First-principles data

WMoSe₄ in P6̄m2, neutral molybdenum vacancy, under -1.2% of biaxial strain in the (0001) plane, 24-atom cell, from the pure elements | r2SCAN+rVV10 (remark: doubtful: it includes the strain energy of another functional's geometry) | defect formation enthalpy ΔH_f 5.47 eV
CuAu-ordered GaAlAs2 in P-4m2, neutral Cu interstitial, 32-atom cell, from the pure elements | PBEsol+D3(BJ) (remark: doubtful: it includes the strain energy of another functional's geometry) | defect formation enthalpy ΔH_f 1.61 eV
Cd₂ZnSSe₂ in I4̄m2, neutral selenium vacancy, 30-atom cell, from the pure elements | PBE | defect formation enthalpy ΔH_f 2.54 eV
Si₂CGe in Pm, neutral carbon vacancy (next to 3 Ge and 1 Si), 32-atom cell, from the pure elements | PET-OMAD-S (machine-learned potential) | defect formation enthalpy ΔH_f -0.12 eV
body-centered cubic molybdenum, neutral monovacancy, 32-atom cell, from the pure elements | PBEsol (remark: doubtful) | defect formation enthalpy ΔH_f 3.00 eV; vs measured: Mo (Im-3m): vacancy formation energy = 3.2 eV (monovacancy formation enthalpy, quenching)
SnGe₃Si₂N₈ in Pm, neutral tin antisite on the silicon site (site 2 of 2), 28-atom cell, from the pure elements | MACE-MPA-0 (machine-learned potential) | defect formation enthalpy ΔH_f 4.07 eV
InGaAlSb₃ in P3m1, neutral interstitial fluorine, 24-atom cell, from the pure elements | PBE+D3 (remark: doubtful: it includes the strain energy of another functional's geometry) | defect formation enthalpy ΔH_f -2.59 eV
Pt3TeS3Se2 in Cm, neutral Se vacancy (site 2 of 2), 27-atom cell, from the pure elements | r2SCAN+rVV10 (remark: doubtful: it includes the strain energy of another functional's geometry) | defect formation enthalpy ΔH_f 1.76 eV
GaAlO₃ in Cm, neutral aluminum vacancy (4-fold site), 30-atom cell, from the pure elements | SevenNet-0 (machine-learned potential) | defect formation enthalpy ΔH_f 11.96 eV
Sc₂InAlO₆ in R3, neutral oxygen vacancy (site 1 of 2), 40-atom cell, from the pure elements | BLYP (remark: doubtful: it includes the strain energy of another functional's geometry) | defect formation enthalpy ΔH_f 4.36 eV
K₃TaNb₂O₉ in Amm2, neutral potassium vacancy (site 1 of 2), 30-atom cell, from the pure elements | PBEsol | defect formation enthalpy ΔH_f 4.52 eV
SnGe₃SSe₃ in Pm, neutral selenium vacancy (next to 1 Ge and 2 Sn), 32-atom cell, from the pure elements | PBE (remark: doubtful: it includes the strain energy of another functional's geometry) | defect formation enthalpy ΔH_f 1.99 eV
SnSiO4 in Cmmm, neutral O interstitial, 24-atom cell, from the pure elements | PBE+D3 (remark: doubtful: it includes the strain energy of another functional's geometry) | defect formation enthalpy ΔH_f 1.84 eV
ZrTi₃Si₈ in C222, neutral titanium vacancy (14-fold site), 36-atom cell, from the pure elements | PBEsol | defect formation enthalpy ΔH_f 4.26 eV
Bi₃SbSe₂Te₄ in Cm, neutral selenium vacancy (site 1 of 2), 30-atom cell, from the pure elements | PBE+D3(BJ) | defect formation enthalpy ΔH_f 1.67 eV
Cd₂SSe in P3m1, neutral cadmium vacancy (next to 3 S and 1 Se), 32-atom cell, from the pure elements | LDA (remark: doubtful: it includes the strain energy of another functional's geometry) | defect formation enthalpy ΔH_f 3.92 eV
MoWS₂Te₂ in P3m1, neutral tellurium antisite on the sulfur site (next to 3 Mo), 24-atom cell, from the pure elements | MACE-MPA-0+D3(BJ) (machine-learned potential) | defect formation enthalpy ΔH_f 0.94 eV
wurtzite CdSe in P63mc, neutral Se vacancy, 36-atom cell, Cd-rich | SevenNet-0+D3(BJ) (machine-learned potential) | defect formation enthalpy ΔH_f 1.50 eV
LuScSi2O7 in C2, neutral Si vacancy, 33-atom cell, from the pure elements | MACE-MPA-0 (machine-learned potential) | defect formation enthalpy ΔH_f 14.80 eV
Cd₅STe₄ in Cm, neutral cadmium vacancy (site 4 of 5), 30-atom cell, from the pure elements | MACE-MPA-0 (machine-learned potential) | defect formation enthalpy ΔH_f 1.77 eV
Hf2SSeTe2 in Cm, neutral Te interstitial, 36-atom cell, from the pure elements | LDA (remark: doubtful: it includes the strain energy of another functional's geometry) | defect formation enthalpy ΔH_f 1.84 eV
PtSTe in P3m1, neutral platinum antisite on the sulfur site, 27-atom cell, from the pure elements | optB88-vdW (remark: doubtful: it includes the strain energy of another functional's geometry) | defect formation enthalpy ΔH_f 0.67 eV
Ba₃HfTi₂O₉ in Cmm2, neutral interstitial copper, 30-atom cell, from the pure elements | PBEsol | defect formation enthalpy ΔH_f 4.90 eV
GaAl3As3Bi in R3m, neutral Ga vacancy, 32-atom cell, from the pure elements | PBEsol | defect formation enthalpy ΔH_f 2.69 eV